First-principles data

Q: What does DFT-r2SCAN give for CaTi₂Ir₂ [I4/mmm]?
A: The DOS near EF (about ±0.2 eV) is 0.778 states/eV per atom.

Task: estimate the DFT-r2SCAN result for a Ge₃SSeTe(010) slab [Cm] (slab thickness = 4.0 Å).
Answer: electron affinity (EA) 3.89 eV

Task: estimate the DFT-r2SCAN result for a neutral missing Si atom (VSi) (site 3 of 3) in Ca₂Ni₃AlSi₄ [P4̄m2] (relative to the pure elements, supercell of 30 atoms).
Answer: defect formation energy 1.97 eV

Q: What does DFT (LDA) give for a Cs₂MoOCl₅(100) slab [I4mm] (slab thickness = 10.7 Å)?
A: The net magnetization is 0.11 μB/atom.

Task: estimate the DFT-PBEsol result for Ag₅PdAl [P1].
Answer: ΔEf -0.14 eV per atom

Q: What does MACE-MPA-0 (machine-learned potential) give for In₄Bi₃Sb [P4̄3m]?
A: The formation energy referenced to the F4̄3m phases of InSb and InBi is 3.314 meV/atom.

Task: estimate the DFT-HSE06 result for a neutral Br vacancy (next to 3 V) in V2MnBr6 [C2/m] (27-atom cell, from the pure elements) (remark: not the ground state; doubtful: it includes the strain energy of another functional's geometry).
Answer: defect formation energy 3.74 eV

Q: What does DD-r²SCANH give for tetragonal scheelite BiVO4 [I41/a]?
A: The calculated largest energy gap near the Fermi level is 3.539 eV and the calculated energy gap between occupied and unoccupied states is 3.539 eV.